compound	system	theory	remark	result
a-Sc<sub>20</sub>Al<sub>80</sub>	melt-quench model	PBEsol	a learned potential made the glass	mass-to-volume ratio m/V 2.85 g cm⁻³
tetragonal (P42/nmc) Hf<sub>0.5</sub>Zr<sub>0.5</sub>O<sub>2</sub> doped with 37.5 at.% Ti (cation basis)	unstressed, disorder represented by a single Ti<sub>12</sub>Hf<sub>10</sub>Zr<sub>10</sub>O<sub>64</sub> quasirandom cell	r2SCAN+rVV10	the tetragonal cell is distorted, and is tetragonal only on average	crystallographic density 6.873 g cm⁻³; effective polar phonon wavenumber 235 cm-1
monoclinic (P21/c) HfO2 with Al on 12.5% of the cation sites, Si on 6.25% of the cation sites and compensating vacancies on 3.12% of the O sites	stress-free, one quasi-random Hf26Al4Si2O62 cell	r2SCAN+rVV10	-	crystallographic density 8.989 g cm⁻³; effective polar phonon wavenumber 343 cm-1
monoclinic P21/c ZrO<sub>2</sub> with 6.25% cation-site Y doping and 1.56% of O sites vacant for charge compensation	unstressed, disorder represented by a single Zr<sub>30</sub>Y<sub>2</sub>O<sub>63</sub> quasirandom cell	r2SCAN+rVV10	-	crystallographic density 5.730 g cm⁻³; effective polar phonon wavenumber 346 cm-1